Calculations on chlorine in an interstitial position in AlIr [Pm3̄m, #221] (most stable site, Cl next to 2 Al and 2 Ir, Cl taken from HCl with release of H2) with PBEsol on rescaled r2SCAN geometries (remark: not checked against measurements; the real crystal is probably full of vacancies, unlike this ideal one; the small cell strains the interstitial, raising its energy) yield a solution energy (without zero-point energy) of 8.73 eV and a solution energy (with zero-point energy from r2SCAN) of 8.76 eV.
With RPBE on rescaled r2SCAN geometries, we obtain for fluorine in an interstitial position in AlCo [Pm3̄m, #221] (most stable site, F next to 2 Al and 2 Co, F taken from F2 gas) (remark: not checked against measurements; run without spin, though r2SCAN would give the crystal moments) a solution energy (without zero-point energy) of 1.53 eV and a solution energy (with zero-point energy from r2SCAN) of 1.57 eV.
With DD-PBE0 on r2SCAN geometries, we obtain for an extra Bi atom in organosilicate glass (SiCOH) with CH2 as a quarter of its bridges (charge +2, Fermi level at mid-gap, mean over cells' lowest sites) (remark: not checked against measurements; the glass is a bond-switching model) a solution energy (against a free Bi atom) of 2.80 eV.
Calculations on one CO molecule in non-crystalline SiCN hydrogenated to 39 at.% H (cell formula Si₃₆N₂₂C₂₈H₅₄) (at one cell's lowest site, centred 2.4 Å from the nearest atom of the undisturbed glass, closest contact C to H 2.45 Å) with rev-vdW-DF2 on r2SCAN+rVV10 geometries (remark: not checked against measurements; the glass is a bond-switching model; for the intact gas, which may also react with the glass) yield a solution energy (from the free gas, negative if bound) of -0.13 eV.
With RPBE on rescaled r2SCAN geometries, we obtain for one C atom captured by the Ti monovacancy in Al₃Ti [I4/mmm, #139] (C next to 4 Al and 1 Ti, including the vacancy's formation, C taken from diamond, removed Ti referred to the pure element) (remark: not checked against measurements; a site further from the vacancy may bind it more) a solution energy (without zero-point energy) of 3.22 eV.
Calculations on the B–vacancy complex in Ru [P6₃/mmc, #194] (B next to 8 Ru, including the vacancy's formation, B taken from α-rhombohedral B) with PBEsol on rescaled r2SCAN geometries (remark: not checked against measurements) yield a solution energy (without zero-point energy) of 1.99 eV.
Calculations on Si on N's site in Ta4N5 [I4/m] (the lowest of the inequivalent sites, rich limits set by the pure elements or spontaneous vacancies, ignoring other compounds) with DFT-r2SCAN (remark: not checked against measurements) yield a solution energy (Ta-rich, Si from bulk Si) of 2.83 eV and a solution energy (N-rich, Si from bulk Si) of 4.40 eV.
With DFT-r2SCAN, we obtain for tungsten in an interstitial position in Nb₂N [P3̄1m, #162] (remark: not checked against measurements; a lower, disordered structure isn't counted; it pushes an atom of N off its site) a solution energy (against bulk W) of 7.59 eV.
With rev-vdW-DF2 on r2SCAN+rVV10 geometries, we obtain for one NO molecule in Si₃₂P₄O₇₄ supercell representing PSG with Si/P = 8 (at one cell's lowest site, centred 3.12 Å from the nearest atom of the undisturbed glass, closest contact O to O 3.08 Å) (remark: not checked against measurements; the glass is a bond-switching model; the search can miss sites where the gas takes an electron or reacts) a solution energy (from the free gas, negative if bound) of -0.37 eV.
Calculations on gold in an interstitial position in Ti₅Si₃ [P6₃/mcm, #193] with optB86b-vdW on r2SCAN geometries (remark: not checked against measurements; it pushes an atom of Si off its site) yield a solution energy (against bulk Au) of 1.09 eV.
Calculations on interstitial N in Zr [P63/mmc] (most stable site, N next to 6 Zr, N taken from N2 gas) with r2SCAN+rVV10 on rescaled r2SCAN geometries (remark: the same calculation in r2SCAN missed its lab check on heats of solution) yield a solution energy (without zero-point energy) of -4.29 eV and a solution energy (with zero-point energy from r2SCAN) of -4.28 eV.
With HSE06 on r2SCAN geometries, we obtain for a single Ga atom inserted into an amorphous SiN:H network with 20 at.% H (charge +1, Fermi level at mid-gap, mean over cells' lowest sites) (remark: not checked against measurements; the glass is a bond-switching model; the guest binds to a flaw of the glass in some cells) a solution energy (against a free Ga atom) of -1.54 eV.